Calculated properties

formula; space group; case; method; remark; result
In2MnZr2S6; No. 12; zinc at the indium position (Zn_In), 1 in 6; PBEsol+DMFT; not the ground state; "max. long-lived d moment (PM state) 4.725 Bohr magnetons; largest instantaneous d-shell magnetic moment 4.755 Bohr magnetons"
Ca2MgAg3Al4; No. 115; neutral aluminum-on-calcium antisite defect (Al_Ca), 30-atom cell; mBEEF; -; mean density of states in a window of roughly ±0.4 eV centred on E_F 0.411 states/eV per atom